DFT results

formula & case & functional & remark & result \\
\hline
bare W(110) surface & reaction MoF6 → MoF6* (between the inhibitors) at a full inhibitor layer of ethanol (bound by EtOH → C2H5O* + ½ H2; 6.7 per nm²), 1.48 nm² surface unit cell, gas-phase pressure of 10 Pa & transition-state theory on rev-vdW-DF2//r2SCAN+rVV10 & not checked against measurements; from a constrained structure, not a true saddle; the adsorbed precursor is ionized, so this holds only at about one per cell; the product can fall back, so it assumes a further step that takes 1 s; the top may be a constrained point on the way into the layer; with estimated vibrations & log10 of the site-normalized net reaction rate in s⁻¹ at 250 °C, with competing channels neglected -3.9; log10 of the site-normalized net reaction rate in s⁻¹ at 400 °C, with competing channels neglected -3.9; log10 of the site-normalized net reaction rate in s⁻¹ at 550 °C, with competing channels neglected -5.3 \\
non-crystalline SiO₂ with 4.1 surface OH groups per square nanometer & reaction [C8H17O3P]H* + HfCl4 → [C8H17O3P]HfCl3* + HCl at a full inhibitor layer of octylphosphonic acid (bound by OctPO3H2 + OH* → PC8H18O3* + H2O; 4.1 per nm²), 1.45 nm² surface unit cell, gas-phase pressure of 10 Pa & transition-state theory on rev-vdW-DF2//r2SCAN+rVV10 & not checked against measurements; a chelated product may be lower; a higher saddle may lie on the way; from a constrained structure, not a true saddle; one patch of a glass that a learned potential made; the separated products may be too high; the slab has a lower form; the top may be a constrained point on the way into the layer; with estimated vibrations & log10 of the site-normalized net reaction rate in s⁻¹ at 150 °C, with competing channels neglected -4.6; log10 of the site-normalized net reaction rate in s⁻¹ at 250 °C, with competing channels neglected -3.9; log10 of the site-normalized net reaction rate in s⁻¹ at 350 °C, with competing channels neglected -3.3 \\
TiN(100) (clean surface) & reaction SiH3(NSi2H6) → SiH3* + NSi2H6* at a full inhibitor layer of aniline (bound by aniline → C6H6N* + ½ H2; 4.5 per nm²), less one molecule per cell,, 1.78 nm² surface unit cell, gas-phase pressure of 10 Pa & transition-state theory on rev-vdW-DF2//r2SCAN+rVV10 & not checked against measurements; from a constrained structure, not a true saddle; the product can fall back, so it assumes a further step that takes 1 s; the top may be a constrained point on the way into the layer; with estimated vibrations & log10 of the site-normalized net reaction rate in s⁻¹ at 150 °C, with competing channels neglected -8.0; log10 of the site-normalized net reaction rate in s⁻¹ at 250 °C, with competing channels neglected -9.6; log10 of the site-normalized net reaction rate in s⁻¹ at 350 °C, with competing channels neglected -10.6 \\
bare Cu(110) surface & reaction MoCl5 → MoCl4* + Cl* at a full inhibitor layer of (dimethylamino)trimethylsilane (bound by SiMe3(NMe2) → SiC5H14N* + ½ H2; 1.9 per nm²), 1.08 nm² surface unit cell, gas-phase pressure of 10 Pa & transition-state theory on rev-vdW-DF2//r2SCAN+rVV10 & not checked against measurements; an unconfirmed saddle; the inhibitors move aside, over an unknown barrier; the product can fall back, so it assumes a further step that takes 1 s; with estimated vibrations & log10 of the site-normalized net reaction rate in s⁻¹ at 250 °C, with competing channels neglected 2.7; log10 of the site-normalized net reaction rate in s⁻¹ at 400 °C, with competing channels neglected 2.3; log10 of the site-normalized net reaction rate in s⁻¹ at 550 °C, with competing channels neglected 2.0 \\
bare Ru(0001) surface & reaction Ru(EtCp)2 → C14H17Ru* + H* (by C-H scission; Ru(EtCp)2 = bis(ethylcyclopentadienyl)ruthenium) at a full inhibitor layer of 1,3-diisopropylimidazol-2-ylidene (bound by IiPr → C9H15N2* + ½ H2; 1.9 per nm²), 1.57 nm² surface unit cell, gas-phase pressure of 10 Pa & transition-state theory on optB88-vdW//r2SCAN+rVV10 & not checked against measurements; assumes that the H is carried off; with estimated vibrations & log10 of the site-normalized net reaction rate in s⁻¹ at 150 °C, with competing channels neglected -6.6; log10 of the site-normalized net reaction rate in s⁻¹ at 250 °C, with competing channels neglected -5.7; log10 of the site-normalized net reaction rate in s⁻¹ at 350 °C, with competing channels neglected -5.0 \\
surface-hydroxylated (1̄11)-oriented monoclinic HfO₂ carrying 2.3 terminally bound and 2.3 bridged OH per nm² & reaction [C6H6N]* + MoCl5 → Cl* + [C6H6N]MoCl4 at a full inhibitor layer of aniline (bound by aniline + OH* → C6H6N* + H2O; 4.6 per nm²), 1.31 nm² surface unit cell, gas-phase pressure of 10 Pa & transition-state theory on HSE06-D3(BJ)//r2SCAN+rVV10 & not checked against measurements; a higher saddle may lie on the way; an unconfirmed saddle; with estimated vibrations & log10 of the site-normalized net reaction rate in s⁻¹ at 250 °C, with competing channels neglected -20.6; log10 of the site-normalized net reaction rate in s⁻¹ at 400 °C, with competing channels neglected -16.2; log10 of the site-normalized net reaction rate in s⁻¹ at 550 °C, with competing channels neglected -13.3 \\
amorphous MoO₃ slab with a surface OH density of 4.1 per nm², modeling the native oxide on molybdenum & reaction O-H* + MoCl5 → O-MoCl4* + HCl at a full inhibitor layer of bis(dimethylamino)dimethylsilane (bound by SiMe2(NMe2)2 + H* → SiC4H12N* + C2H7N; 2.0 per nm²), 1.46 nm² surface unit cell, gas-phase pressure of 10 Pa & transition-state theory on rev-vdW-DF2//r2SCAN+rVV10 & not checked against measurements; a structure isn't fully relaxed; from a constrained structure, not a true saddle; its electronic state is in doubt; one patch of a glass that a learned potential made; with estimated vibrations & log10 of the site-normalized net reaction rate in s⁻¹ at 250 °C, with competing channels neglected -0.5; log10 of the site-normalized net reaction rate in s⁻¹ at 400 °C, with competing channels neglected -0.5; log10 of the site-normalized net reaction rate in s⁻¹ at 550 °C, with competing channels neglected -0.4 \\
a-Si₃N₄ slab terminated by NH₂ (4.3 nm⁻²) and NH (4.3 nm⁻²) & reaction N-H* + HfCp(NMe2)3 → N-Hf(C5H5)(NMe2)2* + HNMe2 (HfCp(NMe2)3 = (cyclopentadienyl)tris(dimethylamido)hafnium) at a full inhibitor layer of octylphosphonic acid (bound by OctPO3H2 + NH2* → PC8H18O3* + NH3; 4.3 per nm²), 1.16 nm² surface unit cell, gas-phase pressure of 10 Pa & transition-state theory on ωB97M-V//r2SCAN+rVV10 & not checked against measurements; from a constrained structure, not a true saddle; its edge-sharing tetrahedra may be unusually reactive; one patch of a glass that a learned potential made; other bonds change too; the final products' energy is unknown; the slab has a lower form; with estimated vibrations & log10 of the site-normalized net reaction rate in s⁻¹ at 150 °C, with competing channels neglected -160.4; log10 of the site-normalized net reaction rate in s⁻¹ at 250 °C, with competing channels neglected -130.5; log10 of the site-normalized net reaction rate in s⁻¹ at 350 °C, with competing channels neglected -110.3 \\